First-principles data

Calculations on the reaction Zr* + F* + SiI4(g) → ZrI* + SiFI3(g) at a top Zr atom (originally bonded to 6 F) on β-ZrF4(100) (1.54 nm² cell) with r²SCAN+rVV10 (remark: not checked against measurements) yield a reaction energy of the ligand's uptake of -0.20 eV.
Calculations on the reaction Zn* + F* + H2(g) → ZnH* + HF(g) at a top Zn atom (originally bonded to 5 F) on ZnF2(110) (1.65 nm² cell) with RPBE//r²SCAN+rVV10 (remark: not checked against measurements; a state may be metastable) yield a reaction energy of the ligand's uptake of 0.95 eV.
Calculations on the reaction Al* + F* + H2(g) → AlH* + HF(g) at a top Al atom (originally bonded to 3 O and 3 F) on fluorinated α-phase Al2O3(0001) with 15.3 F per square nanometre (1.37 nm^2 surface supercell) with r²SCAN+rVV10 (remark: not checked against measurements) yield a reaction energy of the ligand's uptake of 2.21 eV.
Calculations on the reaction Al(Me2amd)* + F* + H(Me2amd)(g) → Al(Me2amd)2* + HF(g) (Me2amd = N,N'-dimethylacetamidinate) at the added Al atom (originally bonded to 5 F) on α-AlF3(01-12) with an added AlF3 monomer (1.92 nm^2 surface supercell) with rev-vdW-DF2//r²SCAN+rVV10 (remark: not checked against measurements; a state may be metastable) yield a reaction energy of the ligand's uptake of -0.12 eV.
Calculations on the reaction Si* + F* + SiI4(g) → SiI* + SiFI3(g) at a top Si atom (originally bonded to 3 O and 1 F) on a-SiO2 with an areal fluorine density of 4.1×10¹⁴ cm⁻² (1.45 nm^2 surface supercell) with HSE06-D3(BJ)//r²SCAN+rVV10 (remark: not checked against measurements; one patch of a glass that a learned potential made) yield a reaction energy of the ligand's uptake of 0.25 eV.
Calculations on the reaction In(hfac)* + Hhfac(g) → In(hfac)2* + H* (on O) at a top In atom (originally bonded to 5 O) on bare bixbyite In2O3(111) surface (1.78 nm^2 surface supercell) with rev-vdW-DF2//r²SCAN+rVV10 (remark: not checked against measurements; a state may be metastable) yield a reaction energy of the ligand's uptake of -1.07 eV.
With RPBE//r²SCAN+rVV10, we obtain for the reaction Zr(C2H5)3* + F* + Zn(C2H5)2(g) → Zr(C2H5)4* + ZnF(C2H5)(g) at a top Zr atom (originally bonded to 6 F) on (100) face of β-ZrF4 (1.54 nm^2 surface supercell) (remark: not checked against measurements) a reaction energy of the ligand's uptake of 2.41 eV.
Calculations on the reaction Hf(C2H5)2* + Cl* + C2H6(g) → Hf(C2H5)3* + HCl(g) at a top Hf atom (originally bonded to 4 O and 3 Cl) on chlorinated monoclinic HfO2(-111), with 9.2 Cl per nm² (1.31 nm² cell) with rev-vdW-DF2//r²SCAN+rVV10 (remark: not checked against measurements; includes the strain of a crowded layer; may include a rearrangement of the surface) yield a reaction energy of the ligand's uptake of 2.45 eV.
Calculations on the reaction Ga(hfac)* + F* + Hhfac(g) → Ga(hfac)2* + HF(g) at a top Ga atom (originally bonded to 5 F) on non-crystalline GaF3 (1.39 nm^2 surface supercell) with RPBE//r²SCAN+rVV10 (remark: not checked against measurements; crowded by its periodic images; one site of one small amorphous model) yield a reaction energy of the ligand's uptake of 1.49 eV.
With rev-vdW-DF2//r²SCAN+rVV10, we obtain for the reaction Zn* + Cl* + CH3OH(g) → Zn(OCH3)* + HCl(g) at a top Zn atom (originally bonded to 4 Cl) on δ-ZnCl2(100) (1.82 nm² cell) (remark: not checked against measurements) a reaction energy of the ligand's uptake of 0.57 eV.
Calculations on the reaction La* + F* + SiBr4(g) → LaBr* + SiFBr3(g) at a top La atom (originally bonded to 9 F) on LaF3(0001) (1.33 nm² cell) with rev-vdW-DF2//r²SCAN+rVV10 (remark: not checked against measurements) yield a reaction energy of the ligand's uptake of -0.62 eV.
Calculations on the reaction Zn* + NH3(g) → Zn(NH3)* at a top Zn atom (originally bonded to 4 F and 1 O) on fluorinated w-ZnO(10-10) (11.9 F/nm²) (1.34 nm^2 surface supercell) with RPBE//r²SCAN+rVV10 (remark: not checked against measurements; the surface is metastable, as it has a lower form) yield a reaction energy of the ligand's uptake of -0.42 eV.